First-principles data

| Compound | Symmetry | System | Method | Remark | Result |
|---|---|---|---|---|---|
| zinc beryllium selenide (ZnBe4Se5) | P2_1 | (0 0 1) surface | r2SCAN+rVV10 | - | surface energy 0.64 J/m² |
| CsTa3MoSi8N16 | Pmm2 | - | DFT (r2SCAN) | the magnetic order is undecided | maximum local magnetic moment 0.06 Bohr magnetons; magnetisation μ0M 0.01 T; unsigned degree of spin polarisation at EF 18 % |
| lead ruthenium oxide (Pb2Ru2O7) | Fd-3m | neutral missing O atom (v_O) | DFT (r2SCAN) | - | net moment change per monovacancy (ΔM_vac) 0.00 Bohr magnetons |
| MoSi7Se8S7Cl | P1 | - | r2SCAN+rVV10 | - | computed band gap 1.60 eV |
| silver vanadium fluoride (AgVF6) | C2/m | - | r2SCANh | - | computed band gap 1.95 eV |
| beryllium aluminum oxide (Be15Al4O21) | P31m | - | DFT (r2SCAN) | - | optical dielectric constant calculated with r2SCAN 2.95 |
| Ni21Ga7B | R-3 | - | DFT (r2SCAN) | - | atomic volume 11.0 Å³ per atom |
| actinium ruthenium germanide (AcRuGe) | P4/nmm | (0 0 1) surface | DFT (r2SCAN) | - | vacuum work function 2.22 eV |
| Zn2Br2ClF | Cmc2_1 | - | hybrid DFT (HSE06) | - | atomic volume 29.4 Å³ per atom |
| sodium strontium phosphide (NaSrP) | P-62m | - | DFT (r2SCAN) | - | shear modulus of elasticity 32 GPa; elastic modulus (E) 75 GPa |
| praseodymium nickel antimonide (PrNiSb2) | P4/nmm | (1 0 1) surface | RPBE | - | RPBE molecular adsorption energy of CO -1.27 eV |
| Al7Ta16NbO48 | Cmmm | - | DFT (r2SCAN) | - | maximum local magnetic moment 0.19 Bohr magnetons; magnetisation μ0M 0.00 T |
| GaAl5Sb2As4 | P-4m2 | - | r2SCAN+rVV10 | - | bulk modulus B 70 GPa |
| Cu2Mg13O16 | C2/m | - | r2SCANh | - | computed min. direct gap 2.28 eV; crystallographic density Dx 4.00 g/cm³; formation energy ΔEcp relative to the most competing phases 28 meV atom⁻¹ |
| (1 0 2)-oriented Ba2AsF surface | P2_1/c | - | DD-RSH-CAM, as a correction to r2SCAN+rVV10 | - | depth of the valence band maximum below the vacuum level from DD-RSH-CAM 2.96 eV; DD-RSH-CAM electron affinity 0.67 eV |
| orthorhombic ZnSiN2 | Pna21 | C on N's site | r2SCAN+rVV10, against HSE06's band edges | - | donor ionization energy ΔED from the conduction band edge 4.09 eV; acceptor CTL w.r.t. VBM 1.86 eV; depth ΔE of the deepest defect level from the closer of Ec and Ev 1.86 eV; E_peak of the acceptor emission 2.44 eV; classical barrier for nonradiative carrier capture 2.43 eV |